tetragonal Nb$_2$S (P4/nmm) by r2SCAN+rVV10 → average Bader charge of Nb 0.58 e, average Bader charge of S -1.15 e
K2Pa2USe6 (C2/m) by r2SCAN+rVV10 → average Bader charge of K 0.81 e, average Bader charge of Pa 1.99 e, average Bader charge of U 1.83 e, average Bader charge of Se -1.24 e
triclinic Pb$_4$Zr$_3$TiO$_{12}$ (P1) by r2SCAN → average Bader charge of Pb 1.39 e, average Bader charge of Zr 2.65 e, average Bader charge of Ti 2.34 e, average Bader charge of O -1.32 e
Na2USiO6 (I41/acd) by r2SCAN → average Bader charge of Na 0.90 e, average Bader charge of U 3.04 e, average Bader charge of Si 3.31 e, average Bader charge of O -1.36 e
cubic Ag$_2$Ru$_2$O$_7$ (Fd-3m) by r2SCAN → average Bader charge of Ag 1.02 e, average Bader charge of Ru 2.18 e, average Bader charge of O -0.91 e
C12H8AgAsF6N4S (P-1) by r2SCAN+rVV10 → average Bader charge of F -0.71 e
monoclinic CsLiPbS$_2$ (C2/m) by r2SCAN+rVV10 → average Bader charge of Cs 0.79 e, average Bader charge of Li 0.88 e, average Bader charge of Pb 0.87 e, average Bader charge of S -1.27 e
CaSnP4O12 (C2/c) by r2SCAN → average Bader charge of Ca 1.70 e, average Bader charge of Sn 1.61 e, average Bader charge of P 3.88 e, average Bader charge of O -1.57 e
tetragonal Y$_5$Al$_2$Sn (I4/mcm) by r2SCAN → average Bader charge of Y 1.34 e, average Bader charge of Al -2.06 e, average Bader charge of Sn -2.44 e
rhombohedral CuGaTe$_2$ (R3m) by r2SCAN+rVV10 → average Bader charge of Cu 0.19 e, average Bader charge of Ga 0.64 e, average Bader charge of Te -0.42 e
monoclinic Tl$_3$PaI$_2$Br$_6$ (C2/m) by r2SCAN+rVV10 → average Bader charge of Tl 0.67 e, average Bader charge of Pa 2.41 e, average Bader charge of I -0.60 e, average Bader charge of Br -0.54 e
monoclinic Ba$_8$AuZn$_2$ (C2/m) by r2SCAN → average Bader charge of Ba 0.71 e, average Bader charge of Au -2.11 e, average Bader charge of Zn -1.80 e
tetragonal Nb$_2$RhPt (I4/mmm) by r2SCAN → average Bader charge of Nb 1.09 e, average Bader charge of Rh -0.82 e, average Bader charge of Pt -1.35 e
ordered Hf0.5Ti0.5CoSb (No. 6) by r2SCAN → average Bader charge of Hf 1.56 e, average Bader charge of Ti 1.38 e, average Bader charge of Co -0.96 e, average Bader charge of Sb -0.51 e
SmCoGe2 (Cmcm) by r2SCAN → average Bader charge of Sm 1.56 e, average Bader charge of Co -0.50 e, average Bader charge of Ge -0.53 e
monoclinic La$_6$Ru$_3$Bi (P2$_1$/m) by r2SCAN → average Bader charge of La 1.15 e, average Bader charge of Ru -1.79 e, average Bader charge of Bi -1.55 e